DFT results

r2SCAN predicts that the (100) surface of TlCuHfS3 (Pnma) has a valence band maximum below the vacuum level of 4.1 eV.
r2SCAN gives IrSiSe3 (P-31m) a high-frequency dielectric constant ε_∞ (r2SCAN) of 9.71.
r2SCAN gives Zn2SiO4-II a net magnetic moment μ of 0.0 Bohr magnetons per atom.
r2SCAN gives Ge1 Mn2 (No. 129) a volumetric mass density of 6.86 g/cm^3, a decomposition energy (negative if stable) of -4 meV atom⁻¹, a cohesive energy E_c of 3.63 eV atom⁻¹ and a DOS at E_F of 0.43 per eV per atom.